First-principles data

r2SCAN+rVV10 run on polar Pca2₁ HfO2 containing Ba on 3.12% of cation sites together with compensating O-site vacancies on 1.56% of O sites, (001) film, -2% biaxial strain, one Hf31BaO63 SQS finished: effective coordination number around Ba = 6.9, average bond length of Ba = 2.573 angstrom, effective coordination number around Hf = 6.7, average bond length of Hf = 2.113 angstrom, effective coordination number around O = 3.3, average bond length of O = 2.113 angstrom